HSE06 run on MgFe2(PO4)2 (P1) finished: computed band gap = 3.39 eV
r²SCAN run on DyPd2Si2 (I4/mmm) finished: nearest neighbours (Si–Si) = 2.32 Å, nearest neighbours (Pd–Si) = 2.45 Å, nearest neighbours (Dy–Si) = 3.14 Å
r²SCAN run on GdNbO4 (P2/c) finished: bulk over shear modulus = 2.36, longitudinal sound speed = 6.02 km/s, transverse sound speed = 3.13 km/s, mean sound speed = 3.50 km/s, Debye temperature = 448 K, minimum lattice thermal conductivity = 1.3 W/(m K)
r²SCAN run on Mo2Fe6P3 (Pmmn) finished: mean Bader basin volume (Mo) = 14.0 Å³, mean Bader basin volume (Fe) = 10.5 Å³, mean Bader basin volume (P) = 13.9 Å³
r²SCAN run on Sc5MgCo4 (P4/mmm) finished: absorption of a small sphere in water (400 to 700 nm) = 14 μm²/μm³, absorption of a small sphere in water (700 to 1350 nm) = 7.0 μm²/μm³
r2SCAN+U shifted to the HSE06 gap run on Ba3Sn2MoO9 (C2/m) finished: refractive index at 589 nm (at 34° from a) = 2.13, refractive index at 589 nm (at 34° from c) = 2.19, refractive index at 589 nm (along b) = 2.20
r2SCAN+rVV10 run on C19H16N2O (P-1) finished: mean Bader basin volume (C) = 10.2 Å³, mean Bader basin volume (H) = 6.4 Å³, mean Bader basin volume (O) = 17.8 Å³, mean Bader basin volume (N) = 16.7 Å³
r²SCAN run on C20H24N2O6S2 (P-1) finished: r2SCAN gap without the coupling = 4.06 eV